{"compound": "ordered In0.5Al0.5P0.5Sb0.375As0.125", "space_group": "R3m", "system": "Cd substituting for In (next to 3 P and 1 Sb), 1/8 substitution", "method": "PBE", "cell parameter a [Å]": 8.491, "length of lattice vector c [Å]": 20.90, "mean distance between the dopant and its 4 nearest neighbours [Å]": 2.633, "per-atom volume change ΔV/V0 [%]": -0.188}
{"compound": "MnAlGe", "system": "(001) film, about 12 Å thick", "method": "PBE", "magnetic moment [μB per atom]": 0.71}
{"compound": "AuCuSn2 (11-20)", "space_group": "P-3m1", "system": "thickness t = 8.5 Å", "method": "PBE", "remark": "doubtful: it includes the strain energy of another functional's geometry", "surface energy per unit area [J m⁻²]": 0.65}
{"compound": "Ru2PtNi2Al5", "space_group": "P4/mmm", "system": "(110) surface, 8.5 Å film", "method": "PBEsol", "surface energy per unit area [J m⁻²]": 1.91}